TaNi₇ (space group #187) | PBEsol (remark: without LO-TO splitting) | highest Γ-point phonon frequency: 294 cm-1
InGa₄P₄Sb (space group #8), on the lattice of InGa4As4Sb | HSE06 | computed bandgap: 0.83 eV
TiNb₂Si₃Ge₃ (space group #5) | r2SCAN+SOC | formation energy: -0.43 eV atom⁻¹
Ti₂FeIr₂CuGa₂ (space group #115), -1.5% biaxial strain in the (001) plane | PBEsol | a-axis lattice constant: 4.236 Å | unit cell dimension c: 5.991 Å | D_calc: 11.41 g/cm3 | nearest-neighbor distance averaged over all atoms: 2.581 Å | minimum first-shell distance around Ti: 2.575 Å | longest Ti–neighbour distance in the first coordination sphere: 3.018 Å